DFT results

Compound  Space group  Case  Functional  Remark  Formation energy [eV/atom]
monoclinic cesium lithium gold sulfide CsLi2AuS2  C2/m, #12  -  GGA-PBE  -  -0.9
MgSn3O4  I4mm  -  PBE+D3(BJ)  -  -1.6
orthorhombic platinum nickel germanide PtNiGe2  Pmn21, #31  -  PET-OMat-S (machine-learned potential)  -  -0.4
orthorhombic ordered Si0.5Ge0.5C7  Imm2, #44  -  PET-OMat-S (machine-learned potential)  -  0.5
orthorhombic ordered Hf0.5Ti0.5VO4  C222, #21  -  GGA-PBE  doubtful: it includes the strain energy of another functional's geometry  -2.8
HfTiN2  C2/m  -  GGA-PBEsol  -  -1.9
CdPb  R-3m  -  MACE-MPA-0 (machine-learned potential)  -  0.1
monoclinic SnPbSi3CGe4  Cm, #8  -  RPBE  doubtful: it includes the strain energy of another functional's geometry  0.3
Ta9FeCoS6  P-6  -  GGA-PBEsol  doubtful: it includes the strain energy of another functional's geometry  -0.8
tetragonal BaSrRuSnO6  I-4, #82  -  r²SCAN  doubtful: it includes the strain energy of another functional's geometry  -2.2
Sr2ZrTiO6  I4/m  -  SevenNet-l3i5 (machine-learned potential)  -  -3.2
triclinic SnCSi22  P1, #1  -  MACE-MPA-0 (machine-learned potential)  -  0.1
ScIn2GaN4  Cmmm  -  PET-OMat-S (machine-learned potential)  doubtful: the cell's symmetry or starting geometry may have kept it from a lower structure  -0.3
TaSnSe4  P2/m  -  PBE+D3(BJ)  -  -0.5
orthorhombic ordered W0.5Mo0.5Se2  Pmma, #51  sheet, layer count 1  PBE+D3(BJ)  -  -0.5
In2AlP2As  P3m1  -  LDA  doubtful: it includes the strain energy of another functional's geometry  -0.3